Simulation summary

We ran HSE06, of the electrons alone, at long wavelengths on rhombohedral CaCS3 (No. 167) and found that its birefringence is 0.413 and its refractive index is 2.051. When tetragonal gold(I) chloride (No. 138) (carriers: holes) is calculated with a thermal average over PBEsol's bands (fitted to HSE06's, with spin-orbit coupling), the holes' conductivity mass on HSE06's bands is 0.847 mₑ. When orthorhombic Zn2PCl (No. 33) is calculated with r2SCAN, the formation energy is -0.68 eV per atom. We ran r2SCAN on Rb3TaO4 (R3m) and found that its magnetic moment is 0.00 μB per atom.